First-principles data

Formula & Space group & Functional & Shear modulus [GPa] & Young's modulus [GPa] & Poisson ratio & Density [g/cm³] & Hydrostatic bulk modulus [GPa] & Universal anisotropy index & experimental value \\
\hline
Ir2 Ni1 Sc4 & R$\bar{3}$m, No. 166 & r2SCAN & 50.4 & 133 & 0.32 & 8.08 & 126 & 0.44 & - \\
Ga2 Ni1 Ru1 Y1 & I$\bar{4}$m2, No. 119 & r2SCAN & 44.7 & 120 & 0.34 & 7.60 & 123 & 0.48 & - \\
Au1 Ca1 La1 Si3 & Fmmm, No. 69 & r2SCAN & 55.6 & 137 & 0.24 & 5.83 & 83.3 & 0.31 & - \\
Au2 Ca8 Mg1 & C2/m, No. 12 & r2SCAN & 7.9 & 21.5 & 0.36 & 3.31 & 26.3 & 9.2 & - \\
O6 Sb2 Sr1 & P6$_3$/mcm, No. 193 & r2SCAN & 45.4 & 119 & 0.31 & 5.40 & 93.4 & 0.91 & - \\
Hf2 Pd3 Pt1 & P4mm, No. 99 & r2SCAN & 48.8 & 134 & 0.38 & 14.3 & 180 & 4.3 & - \\
Ag1 Al1 Cd2 Se4 & I$\bar{4}$2m, No. 121 & r2SCAN+rVV10 & 15.8 & 43.3 & 0.37 & 5.33 & 57.3 & 1.1 & - \\
Hf2 Ir3 Y2 & R$\bar{3}$m, No. 166 & r2SCAN & 62.1 & 159 & 0.28 & 12.6 & 114 & 0.85 & - \\
EuBr3·6H2O & P2/c & r2SCAN+rVV10 & 8.4 & 22.3 & 0.33 & 3.09 & 21.3 & 0.70 & - \\
Ba4 In1 Mg3 & P4/mmm, No. 123 & r2SCAN & 12.0 & 29.6 & 0.23 & 3.73 & 18.4 & 1.8 & - \\
Ag1 Ba1 La1 S3 & Pnma, No. 62 & r2SCAN+rVV10 & 25.7 & 65.6 & 0.28 & 5.12 & 48.5 & 0.59 & - \\
Al2 Ga1 O6 V1 & R3, No. 146 & r2SCAN+U & 117 & 301 & 0.29 & 4.89 & 238 & 0.16 & - \\
SrCa4O5 & C2/m & r2SCAN & 75.1 & 184 & 0.22 & 3.77 & 110 & 0.01 & - \\
Ti8Bi2Te & C2/m & r2SCAN & 50.2 & 129 & 0.29 & 7.46 & 101 & 0.84 & - \\
Pt1 S2 Se4 Ta2 & C2/m, No. 12 & r2SCAN+rVV10 & 23.7 & 60.5 & 0.28 & 8.15 & 35.0 & 4.4 & - \\
Bi3 N1 Zr5 & P6$_3$/mcm, No. 193 & r2SCAN & 47.9 & 125 & 0.31 & 9.66 & 109 & 0.10 & - \\
MgNb2Co2 & P4/mbm & r2SCAN & 69.8 & 181 & 0.29 & 7.17 & 147 & 0.27 & - \\
Ni4 Sn1 Zr1 & F$\bar{4}$3m, No. 216 & r2SCAN & 70.5 & 187 & 0.33 & 9.11 & 180 & 0.23 & - \\
In1 Na5 O4 & Pmmn, No. 59 & r2SCAN & 24.2 & 63.4 & 0.31 & 3.21 & 55.7 & 0.51 & - \\
LiMnO2 & Pmmn & r2SCAN+U & 76.1 & 187 & 0.23 & 4.23 & 108 & 0.87 & density = 4.2 g/cm³ (orthorhombic) \\
Al8 Dy1 Mn4 & I4/mmm, No. 139 & r2SCAN & 83.4 & 194 & 0.16 & 4.95 & 96.4 & 0.10 & - \\
Ba3 Ga1 O1 & Pnma, No. 62 & r2SCAN+rVV10 & 16.2 & 42.5 & 0.31 & 5.32 & 37.4 & 0.05 & - \\
LaCu4Ga & Cmmm & r2SCAN & 42.1 & 112 & 0.32 & 7.95 & 106 & 0.21 & - \\
Na1 Nb3 O8 & Pmmn, No. 59 & r2SCAN & 25.1 & 67.1 & 0.33 & 4.18 & 58.8 & 4.9 & - \\